r2SCAN gives Al2MgO4 (Cmcm) a ΔEf of -3.2 eV/atom. Experimentally, Al2MgO4 (spinel, Fd-3m) has a formation enthalpy of -2300.3 kJ/mol (298 K).
r2SCAN predicts that PbIn2Ni5 (I4/mmm) has a density ρ of 10.52 g/cm³, a mean NN distance of 2.658 angstrom, a lattice parameter a of 6.290 angstrom, a unit-cell edge length c of 5.827 angstrom and an average distance from the Pb site to its 14 nearest neighbors of 2.834 angstrom.
PBEsol gives PtCuNb16 (Cmmm) a V/N of 17 Å³/atom.
r2SCAN+rVV10 gives C8H5NiS5 (P21) (at 1.5 GPa) a net magnetic moment μ of 0.1 μB per atom.
r2SCAN+rVV10+SOC predicts that HfLi2K2S4 (C2/m) (+2.25% shear, axes [010] and [001]) (remark: doubtful) has a mh* (harmonic average over directions) of 0.756 m0.
r2SCAN+rVV10 gives SnTl2F2Cl4 (C2/m) (-1% (001) biaxial strain) a calculated lowest direct band-gap energy E_dir of 3.790 eV.
BEEF-vdW predicts that Cs2CdClI3 (Immm) has an average electron effective mass of 0.47 m0.
PET-OMat-S (machine-learned potential) gives Ag3Al (Pm-3m) a ΔEf of -0.1 eV/atom.
rVV10 gives C26H26S2 (P-1) (pressurized to 4 GPa) a calculated band-gap energy of 2.0 eV.
PBEsol gives hexagonal perovskite NiBaO3 (-1% (0001) biaxial strain) a mh* (harmonic average over directions) of 1.875 m0, a strain energy of 2.156 meV/atom and a mean in-plane stress σ∥ (positive = tensile) of -2.358 GPa.
HSE06 gives La2SrTe2F4 (I4/mmm) (uniaxial [001] strain of +1%) a calculated band-gap energy of 1.4 eV.
PBEsol+DMFT predicts that Ga2Mn2Sm (I4/mmm) (remark: not the ground state) has a maximum PM-phase persistent d-shell moment of 2.947 μ_B and a largest instantaneous d-shell magnetic moment of 3.273 μ_B.
PBEsol gives PtCs2As2 (Cmcm) (remark: doubtful) an average electron effective mass of 0.63 m0.
r2SCAN+D3(BJ) predicts that In2SrO4 (C2/m) has an average electron effective mass of 0.26 m0.
rVV10 gives GeBr4 (I-42m) (pressurized to 3 GPa) an average electron effective mass of 0.73 m0.
r2SCAN gives CaPbTeO6 (P312) a Debye temperature derived from elastic moduli of 380.9 K.
BEEF-vdW predicts that CeIr3 (R-3m) (-0.8% uniaxial strain along [11-20]) has an average DOS within approximately ±0.4 eV of the Fermi level of 1.896 states/eV per atom, a strain energy of 0.723 meV/atom and a stress along the uniaxial loading direction (positive for tension) of -1.480 GPa.
MACE-MPA-0 (machine-learned potential) gives ZnHg3S4 (Amm2) a V/N of 25 Å³/atom.
r2SCAN+D3(BJ) predicts that Ga6TeSe2S3 (P3m1) has a calculated lowest direct band-gap energy E_dir of 0.452 eV.
PBEsol gives Al5Co6Si (Cmmm) an average DOS within approximately ±0.4 eV of the Fermi level of 0.547 states/eV per atom, a spin polarization near the Fermi level of 17.11 %, a shear modulus (VRH average) of 87.71 GPa, an isotropic Young's modulus in the Voigt–Reuss–Hill (VRH) scheme of 229.4 GPa, a largest on-site spin moment of 0.226 μ_B and a polycrystalline Poisson's ratio ν (Hill average) of 0.308.
r2SCAN predicts that GaBr2 (Cm) has a calculated band-gap energy of 3.2 eV.
MACE-MPA-0 (machine-learned potential) gives Heusler-type Mn3Si (uniaxial [111] strain of -0.5%) a strain energy of 0.253 meV/atom and a stress along the uniaxial loading direction (positive for tension) of -1.500 GPa.
r2SCAN+D3(BJ) gives CTe2 (Pbcn) a V/N of 35 Å³/atom.
SevenNet-0 (machine-learned potential) predicts that HfMgF6 (P-31c) (remark: without LO-TO splitting) has a highest optical phonon frequency at Γ of 624 cm⁻¹.
PBEsol gives Al4InN5 (Imm2) an εs of 9.
GW (G0W0@PBE) gives SnGe3O8 (C2/m) (uniaxial [100] strain of +2%) a calculated lowest direct band-gap energy E_dir of 3.111 eV.
r2SCAN predicts that PdYbAs (P-62m) (remark: doubtful: two programs disagree under PBEsol) has an average DOS within approximately ±0.2 eV of the Fermi level of 0.484 states/eV per atom.
r2SCAN predicts that Pt2MgSrSi2 (P-3m1) has an average DOS within approximately ±0.2 eV of the Fermi level of 0.350 states/eV per atom.
HSE06 predicts that TlCs2I3 (Immm) has a V/N of 55 Å³/atom.
r2SCAN gives LaMgNO (Pca2_1) a V/N of 16 Å³/atom.
PET-MAD-S 1.6 (machine-learned potential) gives Ga2Al2As3Sb (R3m) a c44 of 32.60 GPa, a polycrystalline Poisson's ratio ν (Hill average) of 0.252, a Vickers hardness (empirical model) of 5.455 GPa, a longitudinal sound velocity vl (polycrystalline) of 4.875 km/s, a speed of sound (shear waves, polycrystal) of 2.807 km/s and a Debye temperature derived from elastic moduli of 319.8 K.
PET-OMat-S (machine-learned potential) predicts that CoTi3Hf3Sb2 (P-62m) has a V/N of 19 Å³/atom.